Calculated properties

orthorhombic AgW (Cmme)
functional: HSEsol
electronic density of states near the Fermi level (within about 0.2 eV): 0.387 states/eV per atom
⟨v$_{F}$⟩: 6.648 10⁵ m/s

orthorhombic Ir$_{5}$Ru (Cmmm), (100) surface plane, 7.6 Å film
functional: r2SCAN
electronic density of states near the Fermi level (within about 0.2 eV): 1.302 states/eV per atom

trigonal RhGe$_{4}$ (P3$_{1}$21), (10$\bar{1}$0) surface plane, 8.9 Å film
functional: HISS
electronic density of states near the Fermi level (within about 0.2 eV): 0.228 states/eV per atom

Hf2RhAu3 (P4mm), (110) surface, 4.9 Å film
functional: r²SCAN+SOC
remark: doubtful
electronic density of states near the Fermi level (within about 0.2 eV): 0.594 states/eV per atom